DFT results

[DFT (r2SCAN)] Cr₇Mg₅O₁₆ (Cmm2): volume per atom = 10.3 Å³ per atom
[DFT (r2SCAN)] Rb₂S₃Sc₆Se₆ (P-31m): enthalpy of formation = -1.94 eV atom⁻¹
[hybrid DFT (HSE06)] CuO₂Pr (P6₃/mmc) (remark: 4f levels left out): computed E_gap = 3.72 eV
[DFT (r2SCAN)] La2TeO6 (P21): enthalpy of formation = -2.73 eV atom⁻¹